First-principles data

Calculations on a nearest-neighbor Ge_{Si}–H_{i} pair in Si (spin-polarized, total moment 0 μB at charge state +1 and 1 μB at charge state 0) with DD-r2SCAN (remark: one charge is never the lowest (negative U); such barriers missed their lab check, and real ones can be far lower) yield a Marcus barrier for electron capture in charge state +1 of 0.28 eV.
Calculations on a vacancy of Al in alpha-Al2O3 (space group R-3c) (net spin 3 μB at charge 0 and 2 μB at charge -1) with HSE06 hybrid DFT (remark: the spin is unsure; the carrier changes its orbital on the way; such barriers missed their lab check, and real ones can be far lower) yield a Marcus barrier height for hole trapping at the defect with charge -1 of 0.04 eV.
With DD-r2SCAN, we obtain for an Ir_{i} center in 4H-SiC (space group P63mc, no. 186) (spin-polarized, total moment 0 μB at charge state +1 and 1 μB at charge state 0) (remark: other motions may carry the capture; such barriers missed their lab check, and real ones can be far lower) a Marcus barrier for electron capture in charge state +1 of 0.36 eV and a Marcus barrier height for hole trapping at the defect with charge 0 of 0.55 eV.
Calculations on Au on Hf's site in monoclinic HfO2 (space group P21/c) (net spin 1 μB at charge -2 and 0 μB at charge -3) with r2SCAN meta-GGA (remark: it has rearranged away from the named sites; the carrier changes its orbital on the way; one vibration describes it poorly; other motions may carry the capture; the host also self-traps holes; such barriers missed their lab check, and real ones can be far lower) yield a Marcus barrier height for hole trapping at the defect with charge -3 of 0.17 eV.
With HSE06 hybrid DFT, we obtain for a C_{i} center in beta-Si3N4 (net magnetization 1 μB (q = +3), 0 μB (q = +2), metastable geometry for q = +2) (remark: such barriers missed their lab check, and real ones can be far lower) a Marcus barrier for electron capture in charge state +3 of 2.07 eV, a height of the crossing point above the initial-state minimum in the configuration coordinate diagram, hole capture at q = +2 of 0.18 eV and a Marcus barrier height for hole trapping at the defect with charge +2 of 0.16 eV.
With r2SCAN meta-GGA, we obtain for a nearest-neighbor Hf_{Si}–v_{O} pair in α-quartz SiO2 (space group P3221, no. 154) (spin-polarized, total moment 1 μB at charge state +1 and 0 μB at charge state 0) (remark: one charge is never the lowest (negative U); such barriers missed their lab check, and real ones can be far lower) a Marcus barrier for electron capture in charge state +1 of 1.96 eV, a height of the crossing point above the initial-state minimum in the configuration coordinate diagram, hole capture at q = 0 of 0.05 eV and a Marcus barrier height for hole trapping at the defect with charge 0 of 0.02 eV.
With HISS, we obtain for a Cu_{Ga} center in β-Ga2O3 (gallium site having 6 oxygen neighbours, mean distance 2.00 Å, excess of spin-up over spin-down worth 2 μB at charge 0 and 1 μB at charge -1) (remark: such barriers missed their lab check, and real ones can be far lower) a Marcus barrier for electron capture in charge state 0 of 0.93 eV.
With r2SCAN meta-GGA, we obtain for In on Ga's site next to a vacancy of N in wurtzite GaN (space group P63mc) (net spin 0 μB at charge +1 and 1 μB at charge 0) (remark: one charge would lose its carrier to a band; from an extrapolated curve; such barriers missed their lab check, and real ones can be far lower) a Marcus barrier for electron capture in charge state +1 of 0.17 eV and a Marcus barrier height for hole trapping at the defect with charge 0 of 1.29 eV.
Calculations on Si on P's site in zinc-blende InP (space group F-43m) (net spin 1 μB at charge 0 and 0 μB at charge -1) with r2SCAN meta-GGA (remark: depends on the cell's size; such barriers missed their lab check, and real ones can be far lower) yield a Marcus barrier height for hole trapping at the defect with charge -1 of 0.01 eV.
Calculations on a N_{Si} center in zinc-blende Si0.5Ge0.5 (space group F-43m, no. 216) (ordered compound, not a random alloy, M_tot(q = +1) = 0 μB, M_tot(q = 0) = 1 μB) with DD-r2SCAN (remark: such barriers missed their lab check, and real ones can be far lower) yield a Marcus barrier for electron capture in charge state +1 of 2.33 eV, a height of the crossing point above the initial-state minimum in the configuration coordinate diagram, hole capture at q = 0 of 1.11 eV and a Marcus barrier height for hole trapping at the defect with charge 0 of 1.07 eV.
With r2SCAN meta-GGA, we obtain for an Os_{Ga} center in InGaZnO4 (space group P2/m, no. 10) (cation-ordered structure, total magnetic moment 2 μB for q = +1 and 3 μB for q = 0) (remark: a lower electronic state was found; one charge would lose its carrier to a band; from an extrapolated curve; such barriers missed their lab check, and real ones can be far lower) a Marcus barrier for electron capture in charge state +1 of 0.32 eV and a Marcus barrier height for hole trapping at the defect with charge 0 of 0.23 eV.
Calculations on a Re_{Zr} center in m-ZrO2 (spin-polarized, total moment 2 μB at charge state +1 and 3 μB at charge state 0) with r2SCAN meta-GGA (remark: a lower electronic state was found; the host also self-traps holes; such barriers missed their lab check, and real ones can be far lower) yield a Marcus barrier height for hole trapping at the defect with charge 0 of 0.20 eV.
With HSE06 hybrid DFT, we obtain for Pt on Ga's site in zinc-blende GaAs (space group F-43m) (net spin 0 μB at charge -1 and 1 μB at charge -2) (remark: the spin is unsure; a lower electronic state was found; other motions may carry the capture; the carrier changes its orbital on the way; such barriers missed their lab check, and real ones can be far lower) a Marcus barrier height for hole trapping at the defect with charge -2 of 1.08 eV.